| compound | space group | system | theory | constant-relaxation-time thermoelectric power for 10²⁰ holes/cm³ at 600 K [uV/K] | hole conductivity effective mass m*_c (p = 10²⁰ cm⁻³, T = 600 K) [m0] | complexity factor N_v*K* at a hole doping level of 10²⁰ cm⁻³ and T = 600 K | p-type PF_max (600 K, τ = 10 fs) [μW/(cm K²)] | p-type PF_max (best axis, 600 K, τ = 10 fs) [μW/(cm K²)] | ratio of the maximum p-type power factor along the best axis to the worst-axis power factor at the same carrier concentration and 600 K |
|---|---|---|---|---|---|---|---|---|---|
| PbTe (lead monotelluride) | P63/mmc | temperature: 600, bands: hse06, doping: 20 | Boltzmann transport at a constant relaxation time (r2SCAN's bands fitted to HSE06's, with spin-orbit coupling) | 107 | 0.25 | 2.7 | 14.6 | 23.7 | 2.5 |